At the optB86b-vdW level, a 5-layer stack of H-MoTe2 in AbA BcB CaC BcB CaC stacking (bottom-up stacking notation, uppercase anions) (remark: not checked against measurements; sensitive to the choice of valence shells) shows an E_b per interface of 24.93 meV Å⁻².

According to LDA, a 6-layer stack of BN in Ab Bc Ca Ab Bc Ab stacking (bottom-up stacking notation, uppercase anions) (remark: not checked against measurements; the LDA lacks long-range dispersion) has an E_b per interface of 10.27 meV Å⁻².